DFT results

| Compound | Case | Theory | Remark | Smallest-magnitude principal value of the ²⁹Si hyperfine tensor [MHz] | ²⁹Si hyperfine parameter A_2 (principal values ordered by magnitude) [MHz] | Largest-magnitude principal component of A(²⁹Si) [MHz] |
|---|---|---|---|---|---|---|
| Si | Au_i center, charge 0, spin 1/2, about Td symmetry, nucleus: Si with 4 Si at 2.35 to 2.44 Å and 1 Au at 2.77 Å, 2.77 Å from the atom with the most spin, mean of 6 alike | HSE06 | this charge is never the stable one; probably depends on the cell's size; the isotropic part lacks core polarization | -22.4 | -22.9 | -22.9 |